Simulation summary

At the r2SCAN+rVV10 shifted to the HSE06 gap level, trigonal ZnRe$_2$O$_8$ (P$\bar{3}$m1, #164) shows a refractive index at long wavelengths of 1.94, an electronic permittivity of 3.76, a refractive index at 589 nm of 1.98, a birefringence at long wavelengths of 0.009, a birefringence at 589 nm of 0.009 and a Abbe number of 30.
According to r2SCAN+rVV10, trigonal CsRbNaAs (P$\bar{3}$m1, #164) has a field gradient Vzz (As) of -0.34 ×10²¹ V/m², a field gradient's asymmetry (As) of 0.00, a quadrupole coupling size (As) of 2.59 MHz and a highest NQR line (As) of 1.29 MHz.
At the r2SCAN+rVV10 level, monoclinic C$_{12}$H$_{12}$N$_2$O$_2$S$_2$ (P2$_1$/c, #14) shows an electron density of states mass of 8.7 m_e, an effective density of conduction states at 300 K of 6.5e+20 per cm³, a distance to the next conduction band of 0.00 eV, a hole mass of 4.6 m_e, a hole density of states mass of 6.0 m_e and an effective density of valence states at 300 K of 3.7e+20 per cm³.
At the DFT-r2SCAN level, CaPtIn2 (Cmcm) shows a reflectance (450 nm) of 53 %, a reflectance (550 nm) of 47 %, a reflectance (633 nm) of 55 % and a reflectance (650 nm) of 55 %.
According to DFT-HSE06, Ba2Sc2(B2O5)(BO3)2 (C2/c) has a calculated least direct gap of 5.32 eV and a calculated band gap with spin-orbit coupling of 5.32 eV.
According to DFT-r2SCAN, CaZrPd2 (P4/mmm) has a volume of 20.6 Å³/atom.
According to DFT-r2SCAN, tetragonal YPdCuSn$_2$ (I$\bar{4}$m2, #119) has a reflectance (450 nm) of 43 %, a reflectance (550 nm) of 45 %, a reflectance (633 nm) of 50 % and a reflectance (650 nm) of 52 %.
According to r2SCAN+rVV10, trigonal Nb$_3$SeI$_6$Cl (P3m1, #156) has an electrons per atom (filled shells, Cl 3p) of 5.5 and a band centre from the valence band top (filled shells, Cl 3p) of -3.77 eV.
At the DFT-r2SCAN level, tetragonal Ru$_2$RhPt (P4mm, #99) shows a mean Bader charge (Ru) of 0.15 e, a mean Bader charge (Rh) of -0.01 e and a mean Bader charge (Pt) of -0.29 e.
At the r2SCAN+rVV10 level, AgSnSe (P21/c) shows an electrons per atom (filled shells, Ag 4d) of 9.8, a band centre from the Fermi level (filled shells, Ag 4d) of -4.92 eV, an electrons per atom (filled shells, Sn 5s) of 1.7, a band centre from the Fermi level (filled shells, Sn 5s) of -7.00 eV, an electrons per atom (filled shells, Sn 5p) of 2.3 and a band centre from the Fermi level (filled shells, Sn 5p) of -3.73 eV.
According to DFT-r2SCAN, orthorhombic Ag$_3$Bi (Pmmn, #59) has a nearest neighbours (Ag–Ag) of 2.90 Å and a nearest neighbours (Ag–Bi) of 3.06 Å.
At the DFT-r2SCAN level, cubic ScMgIrPt (F$\bar{4}$3m, #216) shows a plasma frequency of 3.82 eV, a rms Fermi velocity of 6.16 ×10⁵ m/s and a resistivity times mean free path of 22.9 ×10⁻¹⁶ Ω m².
At the DFT-r2SCAN level, monoclinic ordered Ba$_{0.3}$Sr$_{0.4}$Ca$_{0.3}$ (Pm, #6) shows a mean Bader charge (Ba) of 0.47 e, a mean Bader charge (Sr) of 0.31 e and a mean Bader charge (Ca) of -0.88 e.
At the DFT-r2SCAN level, PuS (R-3m) shows an elastic constant (C11) of 143 GPa, an elastic constant (C12) of 12.9 GPa, an elastic constant (C13) of 65.7 GPa, an elastic constant (C33) of 129 GPa, an elastic constant (C44) of 88.9 GPa and an elastic constant (C14) of -37.5 GPa.
According to DFT-HSE06, trigonal PmH$_2$Br (P$\bar{3}$m1, #164) (remark: 4f levels left out) has a calculated least direct gap of 2.68 eV.
According to DFT-r2SCAN, orthorhombic Hf$_2$CuZn$_3$ (Fmmm, #69) has a resistivity times mean free path along worst axis of 14.2 ×10⁻¹⁶ Ω m².
According to DFT-r2SCAN, trigonal SrCaAg$_2$As$_2$ (P$\bar{3}$m1, #164) has a formation energy of -0.89 eV/atom.
At the DFT-r2SCAN level, orthorhombic Mn$_2$PdPt$_5$ (Pbam, #55) shows a nearest neighbours (Mn–Pd) of 2.75 Å, a nearest neighbours (Mn–Pt) of 2.76 Å and a nearest neighbours (Pt–Pt) of 2.76 Å.
At the DFT-r2SCAN level, Mg3Al4Ge2 (P-62m) (remark: metallic, and in good metals electrons carry most of the heat) shows a bulk over shear modulus of 2.98, a longitudinal sound speed of 5.57 km/s, a transverse sound speed of 2.68 km/s, a mean sound speed of 3.01 km/s, a Debye temperature of 339 K and a minimum lattice thermal conductivity of 0.87 W/(m K).
According to DFT-r2SCAN, orthorhombic Ti$_2$TaC$_3$ (Pnma, #62) has a mean interband ε2 from 800 to 2500 nm of 8.0.
According to r2SCAN+rVV10, Ca6RuSb2 (P-62m) has a states at the Fermi level of 0.33 per eV per atom.
At the DFT-r2SCAN level, monoclinic BiRuO$_4$ (Pc, #7) shows a bulk modulus of 139 GPa.
According to r2SCAN+rVV10, NaTlNpCl6 (P-31c) has a calculated band gap of 1.76 eV.
At the r2SCAN+rVV10 level, orthorhombic Cs$_2$Cu$_2$ZrTe$_4$ (C222, #21) shows a bulk modulus of 27 GPa.
At the DFT-r2SCAN level, orthorhombic ZnInGa$_6$ (Pmm2, #25) shows a wavelength (dip in reflectance) of 690 nm and a reflectance (dip in reflectance) of 59 %.
According to DFT-r2SCAN, monoclinic Sr$_3$In$_4$Sn$_2$ (C2/m, #12) has a resistivity times mean free path along worst axis of 100 ×10⁻¹⁶ Ω m².
At the DFT-r2SCAN level, AuAsO4 (C2/c) shows a mean Bader charge (Au) of 1.34 e, a mean Bader charge (As) of 2.80 e and a mean Bader charge (O) of -1.03 e.
At the r2SCAN+rVV10 level, triclinic Tl$_2$SiSe$_3$ (P$\bar{1}$, #2) shows an elastic constant (C24) of -2.2 GPa, an elastic constant (C25) of -1.8 GPa, an elastic constant (C26) of -8.6 GPa, an elastic constant (C34) of 5.4 GPa, an elastic constant (C35) of 2.4 GPa and an elastic constant (C36) of 3.5 GPa.
At the r2SCAN+rVV10 level, monoclinic TiVTe$_4$ (C2/m, #12) shows a resistivity times mean free path along worst axis of 91.8 ×10⁻¹⁶ Ω m².
At the DFT-r2SCAN level, monoclinic HfTa$_2$Sn (P2$_1$/m, #11) shows a plasma frequency of 3.82 eV, a rms Fermi velocity of 4.53 ×10⁵ m/s, a resistivity times mean free path of 16.1 ×10⁻¹⁶ Ω m², a lowest plasma frequency of 2.37 eV, a highest plasma frequency of 4.77 eV and a resistivity times mean free path along best axis of 10.4 ×10⁻¹⁶ Ω m².
According to DFT-r2SCAN, orthorhombic Y$_2$Co$_3$ (Cmce, #64) has an elastic constant (C11) of 114 GPa, an elastic constant (C12) of 70.4 GPa, an elastic constant (C13) of 76.1 GPa, an elastic constant (C22) of 130 GPa, an elastic constant (C23) of 71.3 GPa and an elastic constant (C33) of 133 GPa.
At the DFT-r2SCAN level, orthorhombic Ce$_4$RuPt$_3$ (Pmm2, #25) shows a volume of 23.4 Å³/atom.